## VCr₃ (space group Fm3̄m)
LDA results
remark: doubtful
ΔH_mix from the Im3̄m end members V and Cr: -69.11 meV/atom

## VCr (space group Pm-3m)
AM05 results
remark: doubtful
ΔH_mix from the Im3̄m end members V and Cr: -77.53 meV/atom